## AlIn₂Sb₃ in No. 119
DFT (r2SCAN) results
cell volume per atom: 33.2 Å3/atom

## Pb3TeO6 in Cmcm
LAK results
remark: doubtful
directional harmonic mean hole mass ⟨1/m_h*⟩⁻¹: 1.706 m_0